{"compound": "hydroxylated m-HfO2(001) slab with 7.6 bridge-bonded OH per nm² of surface", "system": "surface Hf atom (bonded to 6 O, and to N of the adsorbate; 1.1 Å below the adsorbate-free surface's top heavy atom) beside intact adsorbed pyridine, at a coverage of 0.95/nm²", "method": "HSE06 ΔSCF on r2SCAN+rVV10 geometries", "remark": "its lab check passed, but had no case like this; less sure for a transition metal in a compound", "core-level Hf 4f7/2 binding-energy shift (relative to the substrate's own line) [eV]": -0.07}